First-principles data

Calculations on WMoO6 in R3m (-1.5% biaxial strain in the (0001) plane) with GGA-PBEsol yield an electron band mass of 0.75 m_0.

Calculations on In2NaNi2 in C2/m with r²SCAN yield a density of states within about 0.2 eV of the Fermi energy of 0.540 states/eV per atom, a polycrystalline shear modulus in the Voigt-Reuss-Hill approximation of 22.30 GPa, an aggregate Young's modulus Y (VRH) of 59.47 GPa, a Poisson's ratio from the Hill-averaged bulk and shear moduli of 0.333, a longitudinal wave speed cL in a polycrystal of 3.790 km/s and a transverse wave speed cT in a polycrystalline solid of 1.896 km/s.